First-principles data

Formula & Space group & Functional & Result & measured \\
\hline
Na2USe4 & Cmmm, #65 & r²SCAN shifted to the HSE06 gap with spin–orbit coupling & refractive index n along [100] at λ = 589 nm 2.42; n_b(589 nm) 2.98; index of refraction along c at a wavelength of 589 nm 3.42 & - \\
ZrF4·3H2O & P-1 & r²SCAN+rVV10 shifted to the HSE06 gap & 589 nm refractive index for polarization 54° off the c-axis 1.49; refractive index for 589 nm light polarised at an angle of 15° to the a-axis 1.51; 589 nm refractive index for polarization 36° off the c-axis 1.58 & - \\
Ba4Bi2O9 & P-1, #2 & r²SCAN shifted to the HSE06 gap & refractive index for 589 nm light polarised at an angle of 30° to the a-axis 2.21; 589 nm refractive index for polarization 38° off the c-axis 2.22; refractive index at 589 nm for light polarized at 13° to b 2.26 & - \\
KLiPaCl6 & P-31c, #163 & r²SCAN+rVV10 shifted to the HSE06 gap & ordinary refractive index at 589 nm 1.67; index of refraction along c at a wavelength of 589 nm 1.65 & - \\
Tl4ZrS4 & P-1, #2 & r²SCAN+rVV10 shifted to the HSE06 gap & 589 nm refractive index for polarization 5° off the c-axis 3.52; refractive index for 589 nm light polarised at an angle of 31° to the a-axis 3.62; refractive index at 589 nm for light polarized at 26° to b 3.63 & - \\
CsAg2SnCl8 & P-1, #2 & r²SCAN+rVV10 shifted to the HSE06 gap & refractive index at 589 nm for light polarized at 14° to b 0.69; 589 nm refractive index for polarization 30° off the c-axis 1.83; refractive index for 589 nm light polarised at an angle of 27° to the a-axis 1.86 & - \\
Li5GaS4 & P21/m & r²SCAN shifted to the HSE06 gap & n_b(589 nm) 2.14; 589 nm refractive index for polarization 3° off the c-axis 2.15; refractive index at 589 nm nearly normal to the bc plane 2.18 & - \\
AcIF2 & P-3m1 & r²SCAN+rVV10 shifted to the HSE06 gap & ordinary refractive index at 589 nm 1.92; index of refraction along c at a wavelength of 589 nm 1.94 & - \\
Rb6OBr4 & R-3c & r²SCAN+rVV10 shifted to the HSE06 gap & ordinary refractive index at 589 nm 1.66; index of refraction along c at a wavelength of 589 nm 1.67 & - \\
ThP4O12 & P-1, #2 & r²SCAN shifted to the HSE06 gap & refractive index at 589 nm for light polarized at 42° to b 1.61; 589 nm refractive index for polarization 34° off the c-axis 1.63; refractive index for 589 nm light polarised at an angle of 39° to the a-axis 1.64 & - \\
KTe2F9 & P-1 & r²SCAN+rVV10 shifted to the HSE06 gap & refractive index for 589 nm light polarised at an angle of 40° to the a-axis 1.59; 589 nm refractive index for polarization 46° off the c-axis 1.60; refractive index at 589 nm for light polarized at 30° to b 1.65 & - \\
EuSO4 & Pnma & r²SCAN shifted to the HSE06 gap & refractive index n along [100] at λ = 589 nm 1.74; n_b(589 nm) 1.72; index of refraction along c at a wavelength of 589 nm 1.72 & refractive index 1.666 (BaSO4 type, single crystal, at 589 nm, least principal value) \\
weinschenkite (YPO4·2H2O) & - & r²SCAN+rVV10 shifted to the HSE06 gap & refractive index for 589 nm light polarised at an angle of 51° to the a-axis 1.63; n_b(589 nm) 1.64; 589 nm refractive index for polarization 25° off the c-axis 1.66 & - \\
TlSrPS4 & Pnma & r²SCAN+rVV10 shifted to the HSE06 gap & refractive index n along [100] at λ = 589 nm 2.35; n_b(589 nm) 2.42; index of refraction along c at a wavelength of 589 nm 2.46 & - \\
CaSnS2 & P21/c, #14 & r²SCAN shifted to the HSE06 gap & n_b(589 nm) 3.51; 589 nm refractive index for polarization 26° off the c-axis 3.70; refractive index for 589 nm light polarised at an angle of 22° to the a-axis 3.86 & - \\
Ni2Fe3Cr(PO4)6 & R3, #146 & r²SCAN+U shifted to the HSE06 gap & ordinary refractive index at 589 nm 1.34; index of refraction along c at a wavelength of 589 nm 1.64 & - \\
Mg3Fe4V6O24 & P-1, #2 & r²SCAN+U shifted to the HSE06 gap & refractive index for 589 nm light polarised at an angle of 45° to the a-axis 2.15; refractive index at 589 nm for light polarized at 23° to b 2.18; 589 nm refractive index for polarization 44° off the c-axis 2.21 & - \\
Cs2RbTlI4 & P2/m & r²SCAN+rVV10 shifted to the HSE06 gap & 589 nm refractive index for polarization 36° off the c-axis 1.89; refractive index for 589 nm light polarised at an angle of 17° to the a-axis 1.90; n_b(589 nm) 1.90 & - \\
CdBeTe2 & Pna21, #33 & r²SCAN+rVV10 shifted to the HSE06 gap & refractive index n along [100] at λ = 589 nm 2.83; n_b(589 nm) 2.91; index of refraction along c at a wavelength of 589 nm 2.90 & - \\
NH4Fe(HCO2)Cl2 & C2/c, #15 & r²SCAN+U+rVV10 shifted to the HSE06 gap & refractive index at 589 nm nearly normal to the bc plane 1.66; n_b(589 nm) 1.67; 589 nm refractive index for polarization 6° off the c-axis 1.80 & - \\
PbInPuBr6 & P-31c, #163 & r²SCAN+rVV10 shifted to the HSE06 gap & ordinary refractive index at 589 nm 2.05; index of refraction along c at a wavelength of 589 nm 2.00 & - \\
AuSbSe & Pc & r²SCAN+rVV10 shifted to the HSE06 gap & refractive index for 589 nm light polarised at an angle of 5° to the a-axis 3.70; n_b(589 nm) 5.07; principal refractive index at 589 nm (axis nearly normal to the ab plane) 5.53 & - \\
CaCo2(PO4)2 & P-1, #2 & r²SCAN+U shifted to the HSE06 gap & refractive index at 589 nm for light polarized at 53° to b 1.66; 589 nm refractive index for polarization 26° off the c-axis 1.68; refractive index for 589 nm light polarised at an angle of 44° to the a-axis 1.69 & - \\
GaIrSe3 & Pnma, #62 & r²SCAN shifted to the HSE06 gap & refractive index n along [100] at λ = 589 nm 3.09; n_b(589 nm) 3.34; index of refraction along c at a wavelength of 589 nm 3.18 & - \\